First-principles data

formula, case, functional, remark, energy barrier to the tetragonal phase [meV per formula unit]
polar Pca2₁ phase of Hf0.5Zr0.5O2 with 12.5 cat.% Al and 6.25 cat.% W, "stress-free, one Hf13Zr13Al4W2O64 SQS, homogeneous ferroelectric reversal along the tetragonal-mediated path", r²SCAN+rVV10, not checked against measurements; the tetragonal structure is distorted; the reversed state isn't stable, 11.3